SiO₂(101) (α-cristobalite, 4.9 single silanols/nm²), band of the antisymmetric C-H stretch of CH2 bonded to C and Si (mixed with the antisymmetric C-H stretch of CH2 bonded to two C; one mode per cell) at the reacting site after the step O-H* + Si(nPr)Cl3 → O-Si(nPr)Cl2* + HCl, lateral cell size 1.6 nm² | PBEsol (remark: not checked against measurements; the product may have lower forms) | IR intensity per cell with the field normal to the surface 0.0 km/mol
Si(001)-2×1 with adsorbed Cl on all spectator sites, band of the bend of SeH bonded to Si (one mode per cell) at the reacting site after the step H2Se(g) → SeH* + H* (at the two atoms of one dimer (bare Si and bare Si)), lateral cell size 2.4 nm² | PBEsol (remark: not checked against measurements; the product may have lower forms) | IR intensity per cell with the field normal to the surface 0.0 km/mol
NH₂/NH-terminated β-Si₃N₄(0001) (6.0 NH₂ nm⁻², 6.0 NH nm⁻²), band of the Si-N stretch of NH2 bonded to Si (mixed with the motion of the slab's own bonds; 3 modes per cell) at the reacting site after the step N-H* + MoF6 → N-MoF5* + HF, lateral cell size 1.5 nm² | PBEsol (remark: not checked against measurements; the product may have lower forms) | IR intensity per cell with the field normal to the surface 24 km/mol
hydroxylated (1̄11) surface of monoclinic HfO₂ with 2.3 terminal OH/nm² and 2.3 bridging OH/nm², band of the rock of CH3 bonded to N (the 2nd highest in wavenumber of 3 such; one mode per cell) at the reacting site after the step O-H* + SiMe2(NMe2)2 → O-SiMe2(NMe2)* + HNMe2, lateral cell size 1.3 nm² | rev-vdW-DF2 (remark: not checked against measurements; the product may have lower forms) | IR intensity per cell with the field normal to the surface 0.6 km/mol
hydroxylated alpha-Al₂O₃ (0001) carrying 15.3 × 10¹⁴ bridging OH/cm², band of the O-H stretch of OH bonded to two Al (the lower in wavenumber of 2 such; 4 modes per cell) at the reacting site before the step O-H* + HfI4 → O-HfI3* + HI, lateral cell size 1.4 nm² | r2SCAN+rVV10 (remark: not checked against measurements) | IR intensity per cell with the field normal to the surface 32 km/mol